First-principles data

non-defect Si-O bond near the interface of a-SiO2 covered by a-La2O3, 2.7 Å into the amorphous SiO2 from interface 1, total charge 0, reaction: Si-O + a free H atom → Si• + H-O by RPBE (remark: one path at one site in one model; an end point may not be fully relaxed; may include a change elsewhere in the stack; more than one step, with one saddle converged; no saddle lies above both ends; not checked against measurements) → energy of the transition state relative to the neutral site alone and a free H atom 0.44 eV
V_O near the interface of orthorhombic Hf0.5Zr0.5O2 with its (100) face on amorphous SiO2, 5.0 Å into the amorphous SiO2 from interface 1, total charge 0, reaction: Si-Si + a free H atom → Si• + H-Si, or a bridge of H by DFT-r2SCAN (remark: one path at one site in one model; may include a change elsewhere in the stack; not checked against measurements) → energy of the transition state relative to the neutral site alone and a free H atom -0.07 eV, energy of the final state relative to the neutral site alone and a free H atom -1.60 eV